Simulation summary

Formula & Space group & System & Theory & Remark & Result \\
\hline
NiPbF6 & R-3 & - & DFT-r2SCAN & - & net magnetic moment 0.25 μB/atom \\
Mg2CdZnO4 & P3m1 & biaxial ε∥ = +1.2%, (0001) plane & DFT-HSE06 & - & calculated band gap 2.25 eV \\
Cs2IrCl2Br4 & I4/mmm & - & DFT-HSE06 & - & largest spin moment on one atom 0.720 μB \\
ScMnAu2 & P4/mmm & constrained to the ScMnPt2 lattice & DFT (LDA) & - & density of states within about 0.2 eV of the Fermi level 0.830 states/eV per atom; mean Fermi velocity 3.744 10⁵ m/s; spin polarisation near the Fermi level -74.70 %; largest spin moment on one atom 2.580 μB \\
Hf4ZrRh & P4/mmm & [001] axis strained uniaxially by +1% & DFT-r2SCAN & - & volume 20.7 Å³/atom \\
Au6Si2O7 & P2/c & - & DFT-r2SCAN & - & mean distance from the Au site to its first shell of neighbours 2.390 Å \\
CSe2 & P4_2/mnm & at 1.5 gigapascals & r2SCAN+D3(BJ) & - & lattice constant a 5.202 Å; lattice constant c 5.779 Å; density 3.609 g/cm³; mean distance to the nearest neighbour 1.686 Å; mean distance from the Se site to its first shell of neighbours 1.686 Å \\
Au9ZnGa2 & P4/mmm & - & DFT-PBEsol & - & density of states within about 0.4 eV of the Fermi level 0.371 states/eV per atom \\
MgAu2GeSe4 & I-42m & - & DFT-HSE06 & - & calculated smallest direct gap 0.163 eV \\
Y2NiCd & P2_1/m & - & DFT-r2SCAN & - & formation energy -0.32 eV/atom \\
CuAsSe4 & C2/c & - & DFT-HSE06 & doubtful: it includes the strain energy of another functional's geometry & energy relative to the C2/m structure -67.50 meV/atom \\
CoRh4 & I4/m & on the lattice of IrRh4 & DFT-r2SCAN & - & bulk modulus 192 GPa \\